DFT results

| Compound | Case | Theory | Remark | Net s spin on the atom (in its PAW sphere) [electrons] | Net p spin on the atom (in its PAW sphere) [electrons] | Net d spin on the atom (in its PAW sphere) [electrons] |
|---|---|---|---|---|---|---|
| a-InGaZnO4 model prepared by cooling at 270 K/ps | Zn atom (neighbours O at 1.94, 1.97, 1.99 and 2.04 Å; nearest metal Ga at 2.80 Å; 5.52 Å from the defect) at an O vacancy holding one H (charge 0; as H on metal; the missing O was bonded to 1 In, 1 Ga and 2 Zn; nearest metals Ga at 1.9 Å, Zn at 2.4 Å, Zn at 2.5 Å, In at 2.9 Å and Ga at 3.4 Å) | LAK on r²SCAN geometries | a learned potential made the glass; this form is never the stable one in HSE06 | -0.002 | 0.000 | 0.013 |